crystal; functional; remark; result
LaCrO₃ (110)/trigonal SiO₂ (10-10) heterointerface; r2SCAN+rVV10 with HSE06 band edges; -; "E_v(LaCrO₃) - E_v(SiO₂) 2.80 eV; E_c(LaCrO₃) - E_c(SiO₂) -0.661 eV"
Si (110)/Ba₃P₂O₈ (0001) heterointerface; r2SCAN+rVV10 with HSE06 band edges; -; "E_v(Si) - E_v(Ba₃P₂O₈) 0.490 eV; E_c(Si) - E_c(Ba₃P₂O₈) -5.45 eV"
KI (100)/ZnWO₄ (110) heterointerface, fit 2; r2SCAN+rVV10 with HSE06 band edges; -; "E_v(KI) - E_v(ZnWO₄) 1.52 eV; E_c(KI) - E_c(ZnWO₄) 1.89 eV"
rhombohedral InSe (0001)/Sr₂SnS₄ (010) heterointerface; r2SCAN+rVV10 with HSE06 band edges; -; "E_v(InSe) - E_v(Sr₂SnS₄) -0.108 eV; E_c(InSe) - E_c(Sr₂SnS₄) -2.57 eV"
ZnO (10-10)/MgTi₂O₅ (110) heterointerface; r2SCAN+rVV10 with HSE06 band edges; -; "E_v(ZnO) - E_v(MgTi₂O₅) 0.743 eV; E_c(ZnO) - E_c(MgTi₂O₅) -1.19 eV"
trigonal La₂O₃ (0001)/Sr₃As₄ (010) heterointerface; r2SCAN+rVV10 with HSE06 band edges; -; "E_v(La₂O₃) - E_v(Sr₃As₄) -2.57 eV; E_c(La₂O₃) - E_c(Sr₃As₄) 1.58 eV"
hexagonal MoTe₂ (0001)/Cu₂CdSiTe₄ (001) heterointerface; r2SCAN+rVV10 with HSE06 band edges; -; "E_v(MoTe₂) - E_v(Cu₂CdSiTe₄) -0.685 eV; E_c(MoTe₂) - E_c(Cu₂CdSiTe₄) -0.616 eV"
AlAs (110)/MoSe₂ (0001) heterointerface, fit 2; r2SCAN+rVV10 with HSE06 band edges; -; "E_v(AlAs) - E_v(MoSe₂) -0.404 eV; E_c(AlAs) - E_c(MoSe₂) 0.175 eV"
BeSe (110)/cubic GeTe (110) heterointerface; r2SCAN+rVV10 with HSE06 band edges; -; "E_v(BeSe) - E_v(GeTe) -1.88 eV; E_c(BeSe) - E_c(GeTe) 1.18 eV"
AgScSe₂ (10-10)/Si (111) heterointerface; r2SCAN+rVV10 with HSE06 band edges; -; "E_v(AgScSe₂) - E_v(Si) -0.471 eV; E_c(AgScSe₂) - E_c(Si) -0.236 eV"
ZrSe₂ (0001)/CuInS₂ (101) heterointerface; r2SCAN+rVV10 with HSE06 band edges; -; "E_v(ZrSe₂) - E_v(CuInS₂) -0.0812 eV; E_c(ZrSe₂) - E_c(CuInS₂) -0.424 eV"
GeAsSe (001)/NaF (100) heterointerface; r2SCAN+rVV10 with HSE06 band edges; -; "E_v(GeAsSe) - E_v(NaF) 2.56 eV; E_c(GeAsSe) - E_c(NaF) -4.00 eV"
In₂O₃ (110)/c-BN (110) heterointerface; r2SCAN+rVV10 with HSE06 band edges; -; "E_v(In₂O₃) - E_v(BN) -1.34 eV; E_c(In₂O₃) - E_c(BN) -4.53 eV"
ZnAs₂ (100)/Bi₂TeO₆ (010) heterointerface; r2SCAN+rVV10 with HSE06 band edges; -; "E_v(ZnAs₂) - E_v(Bi₂TeO₆) 2.35 eV; E_c(ZnAs₂) - E_c(Bi₂TeO₆) 0.266 eV"
Te (10-10)/Sb₂Te₂Se (0001) heterointerface; r2SCAN+rVV10 with HSE06 band edges; -; "E_v(Te) - E_v(Sb₂Te₂Se) -0.0304 eV; E_c(Te) - E_c(Sb₂Te₂Se) 0.175 eV"
GaP (110)/RbHoO₂ (10-14) heterointerface; r2SCAN+rVV10 with HSE06 band edges; 4f levels left out; "E_v(GaP) - E_v(RbHoO₂) 2.23 eV; E_c(GaP) - E_c(RbHoO₂) -0.622 eV"